Crystal; Symmetry; System; Method; Remark; Isotropic ⁴⁵Sc hyperfine coupling a [MHz]; Axial ⁴⁵Sc hyperfine coupling b (A∥ = a + 2b) [MHz]
HfO2 (hafnium oxide); Pca21; substitutional silicon on the hafnium site adjacent to substitutional scandium on the hafnium site, charge -2, spin 1/2, about C1 symmetry, nucleus: Sc with 7 O at 2.13 to 2.35 Å, part of the defect, 3.25 Å from the atom with the most spin; DD-PBE0 on HSE06 geometries; "transition-metal guests' couplings missed their lab check; the electron may be partly the host's own"; 6.29; 1.27